DFT results

compound & space group & theory & result \\
\hline
Ta7Nb9 & Pm-3m & r2SCAN & Drude plasma energy ħΩ_p 7.98 eV; Fermi-surface rms average of v_F 5.74 ×10⁵ m/s; bulk resistivity × electron mean free path 4.72 ×10⁻¹⁶ Ω m² \\
CaHfAsP & R3m & r2SCAN & Drude plasma energy ħΩ_p 2.07 eV; Fermi-surface rms average of v_F 5.83 ×10⁵ m/s; bulk resistivity × electron mean free path 68.1 ×10⁻¹⁶ Ω m²; lowest plasma frequency ω_p 1.72 eV; largest principal value of ω_p 2.22 eV; ρλ product along the best axis 60.5 ×10⁻¹⁶ Ω m² \\
LaY3Ga4 & P4/mmm & r2SCAN & Drude plasma energy ħΩ_p 4.03 eV; Fermi-surface rms average of v_F 5.85 ×10⁵ m/s; bulk resistivity × electron mean free path 19.5 ×10⁻¹⁶ Ω m²; lowest plasma frequency ω_p 3.73 eV; largest principal value of ω_p 4.18 eV; ρλ product along the best axis 18.8 ×10⁻¹⁶ Ω m² \\
Y2MgPd2 & P4/mbm & r2SCAN & Drude plasma energy ħΩ_p 3.86 eV; Fermi-surface rms average of v_F 4.26 ×10⁵ m/s; bulk resistivity × electron mean free path 15.7 ×10⁻¹⁶ Ω m²; lowest plasma frequency ω_p 3.24 eV; largest principal value of ω_p 4.14 eV; ρλ product along the best axis 15.0 ×10⁻¹⁶ Ω m² \\
BaSrGe3 & Cmmm & r2SCAN & Drude plasma energy ħΩ_p 2.05 eV; Fermi-surface rms average of v_F 4.71 ×10⁵ m/s; bulk resistivity × electron mean free path 57.8 ×10⁻¹⁶ Ω m²; lowest plasma frequency ω_p 0.74 eV; largest principal value of ω_p 3.38 eV; ρλ product along the best axis 22.3 ×10⁻¹⁶ Ω m² \\
YCoZn11 & C2/m & r2SCAN & Drude plasma energy ħΩ_p 3.48 eV; Fermi-surface rms average of v_F 4.30 ×10⁵ m/s; bulk resistivity × electron mean free path 19.6 ×10⁻¹⁶ Ω m²; lowest plasma frequency ω_p 2.26 eV; largest principal value of ω_p 4.19 eV; ρλ product along the best axis 14.8 ×10⁻¹⁶ Ω m² \\
LaNiRhGa2 & P4/nmm & r2SCAN & Drude plasma energy ħΩ_p 3.67 eV; Fermi-surface rms average of v_F 4.38 ×10⁵ m/s; bulk resistivity × electron mean free path 17.1 ×10⁻¹⁶ Ω m²; lowest plasma frequency ω_p 2.84 eV; largest principal value of ω_p 4.01 eV; ρλ product along the best axis 14.3 ×10⁻¹⁶ Ω m² \\
Nb4BBi2 & I4/m & r2SCAN & Drude plasma energy ħΩ_p 2.70 eV; Fermi-surface rms average of v_F 4.16 ×10⁵ m/s; bulk resistivity × electron mean free path 29.0 ×10⁻¹⁶ Ω m²; lowest plasma frequency ω_p 2.51 eV; largest principal value of ω_p 3.05 eV; ρλ product along the best axis 23.7 ×10⁻¹⁶ Ω m² \\
Ba2Ni2Si & R-3m & r2SCAN+rVV10 & Drude plasma energy ħΩ_p 3.48 eV; Fermi-surface rms average of v_F 4.66 ×10⁵ m/s; bulk resistivity × electron mean free path 21.1 ×10⁻¹⁶ Ω m²; lowest plasma frequency ω_p 1.55 eV; largest principal value of ω_p 4.12 eV; ρλ product along the best axis 15.7 ×10⁻¹⁶ Ω m² \\
SrCaPd & Pnma & r2SCAN & Drude plasma energy ħΩ_p 2.42 eV; Fermi-surface rms average of v_F 3.58 ×10⁵ m/s; bulk resistivity × electron mean free path 32.0 ×10⁻¹⁶ Ω m²; lowest plasma frequency ω_p 2.30 eV; largest principal value of ω_p 2.49 eV; ρλ product along the best axis 28.3 ×10⁻¹⁶ Ω m² \\
Ba2Ga & I4/mmm & r2SCAN+rVV10 & Drude plasma energy ħΩ_p 3.53 eV; Fermi-surface rms average of v_F 5.63 ×10⁵ m/s; bulk resistivity × electron mean free path 22.6 ×10⁻¹⁶ Ω m²; lowest plasma frequency ω_p 2.32 eV; largest principal value of ω_p 4.01 eV; ρλ product along the best axis 17.6 ×10⁻¹⁶ Ω m² \\
LaRhAl4Ge2 & P4/mmm & r2SCAN & Drude plasma energy ħΩ_p 3.28 eV; Fermi-surface rms average of v_F 5.25 ×10⁵ m/s; bulk resistivity × electron mean free path 26.1 ×10⁻¹⁶ Ω m²; lowest plasma frequency ω_p 2.56 eV; largest principal value of ω_p 3.59 eV; ρλ product along the best axis 22.6 ×10⁻¹⁶ Ω m² \\
YCu2Sn2 & C2/m & r2SCAN & Drude plasma energy ħΩ_p 4.95 eV; Fermi-surface rms average of v_F 9.22 ×10⁵ m/s; bulk resistivity × electron mean free path 18.9 ×10⁻¹⁶ Ω m²; lowest plasma frequency ω_p 4.01 eV; largest principal value of ω_p 5.73 eV; ρλ product along the best axis 14.9 ×10⁻¹⁶ Ω m² \\
Ho5Ir2 & C2/c & r2SCAN & Drude plasma energy ħΩ_p 1.98 eV; Fermi-surface rms average of v_F 2.12 ×10⁵ m/s; bulk resistivity × electron mean free path 29.3 ×10⁻¹⁶ Ω m²; lowest plasma frequency ω_p 1.71 eV; largest principal value of ω_p 2.20 eV; ρλ product along the best axis 24.5 ×10⁻¹⁶ Ω m² \\
BaPd2Cu3 & P6/mmm & r2SCAN & Drude plasma energy ħΩ_p 4.83 eV; Fermi-surface rms average of v_F 7.38 ×10⁵ m/s; bulk resistivity × electron mean free path 16.2 ×10⁻¹⁶ Ω m²; lowest plasma frequency ω_p 4.79 eV; largest principal value of ω_p 4.91 eV; ρλ product along the best axis 16.1 ×10⁻¹⁶ Ω m² \\
ZnPt3O8 & R-3m & r2SCAN+rVV10 & Drude plasma energy ħΩ_p 1.82 eV; Fermi-surface rms average of v_F 2.33 ×10⁵ m/s; bulk resistivity × electron mean free path 37.1 ×10⁻¹⁶ Ω m²; lowest plasma frequency ω_p 0.98 eV; largest principal value of ω_p 2.12 eV; ρλ product along the best axis 28.3 ×10⁻¹⁶ Ω m² \\
LiPdAu2O4 & C2/m & r2SCAN & Drude plasma energy ħΩ_p 3.26 eV; Fermi-surface rms average of v_F 3.40 ×10⁵ m/s; bulk resistivity × electron mean free path 19.1 ×10⁻¹⁶ Ω m²; lowest plasma frequency ω_p 1.34 eV; largest principal value of ω_p 4.06 eV; ρλ product along the best axis 13.0 ×10⁻¹⁶ Ω m² \\
Ni6PtSb & Fm-3m & r2SCAN & Drude plasma energy ħΩ_p 3.83 eV; Fermi-surface rms average of v_F 2.99 ×10⁵ m/s; bulk resistivity × electron mean free path 11.5 ×10⁻¹⁶ Ω m²; spin polarisation of the current 6 % \\
Y2Rh6SiB & Fm-3m & r2SCAN & Drude plasma energy ħΩ_p 2.73 eV; Fermi-surface rms average of v_F 2.48 ×10⁵ m/s; bulk resistivity × electron mean free path 18.5 ×10⁻¹⁶ Ω m² \\
Y4Ru3Pd & P4/mmm & r2SCAN & Drude plasma energy ħΩ_p 5.25 eV; Fermi-surface rms average of v_F 6.71 ×10⁵ m/s; bulk resistivity × electron mean free path 12.9 ×10⁻¹⁶ Ω m²; lowest plasma frequency ω_p 5.12 eV; largest principal value of ω_p 5.49 eV; ρλ product along the best axis 11.6 ×10⁻¹⁶ Ω m² \\
Ba2In2As3 & C2/m & r2SCAN+rVV10 & Drude plasma energy ħΩ_p 0.63 eV; Fermi-surface rms average of v_F 2.63 ×10⁵ m/s; bulk resistivity × electron mean free path 376 ×10⁻¹⁶ Ω m²; lowest plasma frequency ω_p 0.47 eV; largest principal value of ω_p 0.74 eV; ρλ product along the best axis 278 ×10⁻¹⁶ Ω m² \\
La2Zn6Si3 & P-62m & r2SCAN & Drude plasma energy ħΩ_p 1.36 eV; Fermi-surface rms average of v_F 3.62 ×10⁵ m/s; bulk resistivity × electron mean free path 114 ×10⁻¹⁶ Ω m²; lowest plasma frequency ω_p 1.23 eV; largest principal value of ω_p 1.58 eV; ρλ product along the best axis 93.5 ×10⁻¹⁶ Ω m² \\
HfZr2IrCu2Al3 & Amm2 & r2SCAN & Drude plasma energy ħΩ_p 2.97 eV; Fermi-surface rms average of v_F 2.82 ×10⁵ m/s; bulk resistivity × electron mean free path 17.3 ×10⁻¹⁶ Ω m²; lowest plasma frequency ω_p 2.52 eV; largest principal value of ω_p 3.62 eV; ρλ product along the best axis 12.9 ×10⁻¹⁶ Ω m² \\
YNi3Si2 & C2/m & r2SCAN & Drude plasma energy ħΩ_p 2.78 eV; Fermi-surface rms average of v_F 3.03 ×10⁵ m/s; bulk resistivity × electron mean free path 20.8 ×10⁻¹⁶ Ω m²; lowest plasma frequency ω_p 2.40 eV; largest principal value of ω_p 3.15 eV; ρλ product along the best axis 15.8 ×10⁻¹⁶ Ω m² \\
La4Mg3Ga & P4/mmm & r2SCAN & Drude plasma energy ħΩ_p 2.38 eV; Fermi-surface rms average of v_F 2.51 ×10⁵ m/s; bulk resistivity × electron mean free path 25.5 ×10⁻¹⁶ Ω m²; lowest plasma frequency ω_p 1.79 eV; largest principal value of ω_p 2.63 eV; ρλ product along the best axis 22.0 ×10⁻¹⁶ Ω m² \\
UNpNiOs & F-43m & r2SCAN & Drude plasma energy ħΩ_p 1.50 eV; Fermi-surface rms average of v_F 1.46 ×10⁵ m/s; bulk resistivity × electron mean free path 33.8 ×10⁻¹⁶ Ω m² \\
Y2Ni4AuGe3 & P-4m2 & r2SCAN & Drude plasma energy ħΩ_p 4.49 eV; Fermi-surface rms average of v_F 4.36 ×10⁵ m/s; bulk resistivity × electron mean free path 11.1 ×10⁻¹⁶ Ω m²; lowest plasma frequency ω_p 3.70 eV; largest principal value of ω_p 4.84 eV; ρλ product along the best axis 9.34 ×10⁻¹⁶ Ω m² \\
RhSb2O6 & P42/mnm & r2SCAN & Drude plasma energy ħΩ_p 2.61 eV; Fermi-surface rms average of v_F 3.77 ×10⁵ m/s; bulk resistivity × electron mean free path 28.5 ×10⁻¹⁶ Ω m²; lowest plasma frequency ω_p 1.72 eV; largest principal value of ω_p 2.96 eV; ρλ product along the best axis 22.6 ×10⁻¹⁶ Ω m² \\
ScMgAl2 & Cmcm & r2SCAN & Drude plasma energy ħΩ_p 4.31 eV; Fermi-surface rms average of v_F 6.54 ×10⁵ m/s; bulk resistivity × electron mean free path 18.5 ×10⁻¹⁶ Ω m²; lowest plasma frequency ω_p 4.04 eV; largest principal value of ω_p 4.57 eV; ρλ product along the best axis 17.5 ×10⁻¹⁶ Ω m² \\
LaPd7Zn5 & Imm2 & r2SCAN & Drude plasma energy ħΩ_p 3.89 eV; Fermi-surface rms average of v_F 5.43 ×10⁵ m/s; bulk resistivity × electron mean free path 19.1 ×10⁻¹⁶ Ω m²; lowest plasma frequency ω_p 3.76 eV; largest principal value of ω_p 3.97 eV; ρλ product along the best axis 18.3 ×10⁻¹⁶ Ω m² \\
Nb4AuC2As & P-6m2 & r2SCAN & Drude plasma energy ħΩ_p 3.26 eV; Fermi-surface rms average of v_F 4.45 ×10⁵ m/s; bulk resistivity × electron mean free path 21.6 ×10⁻¹⁶ Ω m²; lowest plasma frequency ω_p 2.64 eV; largest principal value of ω_p 3.53 eV; ρλ product along the best axis 18.7 ×10⁻¹⁶ Ω m² \\
Y4Ge3Si & Pmm2 & r2SCAN & Drude plasma energy ħΩ_p 3.78 eV; Fermi-surface rms average of v_F 5.28 ×10⁵ m/s; bulk resistivity × electron mean free path 18.6 ×10⁻¹⁶ Ω m²; lowest plasma frequency ω_p 1.83 eV; largest principal value of ω_p 5.60 eV; ρλ product along the best axis 8.32 ×10⁻¹⁶ Ω m² \\